First-principles data

When an O atom (bonded to 2 In and 2 Zn; to 1 In and 2 Zn without the defect; 2.78 Å from the defect) at an O vacancy holding one H (charge -1; as H on metal; the missing O was bonded to 3 In; nearest metals In at 2.0 Å, In at 2.6 Å, In at 2.9 Å, Zn at 3.1 Å and In at 3.6 Å) in reduced-density amorphous InGaZnO4 (ρ = 4.75 g cm⁻³) is calculated with r2SCAN (remark: such values missed their lab check; a learned potential made the glass; metals trap two of the electrons, and in HSE06 such forms are almost never as stable as charge +1; the sign means little, as η is near 1), the C_Q (e²qQ/h) of ¹⁷O is 1.67 MHz and the quadrupolar asymmetry is 0.99.
We ran HSE06 on r²SCAN geometries on an O atom (bonded to 1 In, 2 Ga and 1 Zn; 3.16 Å from the defect) at interstitial H (charge -1; as a hydroxyl; nearest metals Ga at 2.3 Å, In at 2.6 Å, In at 2.7 Å, Ga at 2.7 Å and In at 2.9 Å) in amorphous In-Ga-Zn oxide (In:Ga:Zn = 2:2:1) (remark: such values missed their lab check; a learned potential made the glass; the structure isn't a minimum in HSE06; metals trap two of the electrons, and in HSE06 such forms are almost never as stable as charge +1) and found that its C_Q (e²qQ/h) of ¹⁷O is 2.94 MHz.
When an O atom (bonded to 3 In and 1 Zn; 3.49 Å from the defect) at an O vacancy holding one H (charge -1; as H on metal; the missing O was bonded to 3 In and 1 Zn; nearest metals In at 1.9 Å, Zn at 2.3 Å, In at 2.3 Å, In at 2.5 Å and In at 3.7 Å) in amorphous In-Ga-Zn-O (In:Ga:Zn = 5:1:3) is calculated with LAK on r²SCAN geometries (remark: such values missed their lab check; a learned potential made the glass; it may ionize in a larger cell; metals trap two of the electrons, and in HSE06 such forms are almost never as stable as charge +1), the C_Q (e²qQ/h) of ¹⁷O is 1.92 MHz.
We ran HSE06 on r²SCAN geometries on an O atom (bonded to 4 In; 3.05 Å from the defect) at interstitial H (charge -1; as H on metal; nearest metals Zn at 1.7 Å, In at 1.9 Å, Ga at 2.4 Å, Zn at 3.2 Å and In at 3.3 Å) in amorphous In-Ga-Zn oxide (In:Ga:Zn = 3:1:2) (remark: such values missed their lab check; a learned potential made the glass; usually not the lowest form at this charge) and found that its C_Q (e²qQ/h) of ¹⁷O is 2.51 MHz.